Simulation summary

## NiPd2WGe2 in P-4m2, at 6 GPa
DFT-r2SCAN results
volume per atom: 14.4 Å3/atom